Calculated properties

Formula  System  Functional  Remark  Result
step in which adsorbed CH3C(O)CHCCHC and adsorbed O react to give adsorbed CH2C(O)CHCCHC and adsorbed OH on Ru(0001)  -  harmonic transition-state theory on r2SCAN+rVV10//rev-vdW-DF2  the same calculation in rev-vdW-DF2 missed its lab check on barriers; the barrier may be too low, as DFT didn't follow the whole path  log10 k_fwd (s⁻¹ per site, unit coverages) at 200 °C -4.0; log10 k_fwd (s⁻¹ per site, unit coverages) at 300 °C -1.1; log10 k_fwd (s⁻¹ per site, unit coverages) at 400 °C 0.9; log10 of the site-normalized backward rate constant in s⁻¹ at unit coverages, 300 °C 2.4
reaction MoH2Cp2* + H* → MoH2(Cp)* + CpH* on Mo(110) precovered with 11.4 H per nm²  lateral cell area: 1.75 nm²  harmonic transition-state theory on rev-vdW-DF2  this method missed its lab check on clean surfaces' barriers; an adsorbed state may be short-lived; the barrier may be far too high, as the path may not begin at the reactant's lowest pose; the barrier may be too low, as DFT didn't follow the whole path; DFT didn't follow the whole path; may be too fast, as any rise to the separated fragments isn't counted  log10 k_fwd (s⁻¹ per site, unit coverages) at 200 °C -5.5; log10 k_fwd (s⁻¹ per site, unit coverages) at 300 °C -2.2; log10 k_fwd (s⁻¹ per site, unit coverages) at 400 °C 0.1